Simulation summary

According to r2SCAN+U, K4ScPu3O12 (space group I4/m) has an energy above the convex hull of 52 meV atom⁻¹ and a ρ of 6.32 g/cm^3. At the r2SCAN level, Ti2CoIr (space group Fm-3m) shows an elastic stiffness C11 of 293 GPa, an elastic stiffness C12 of 156 GPa and an elastic stiffness C44 of 102 GPa.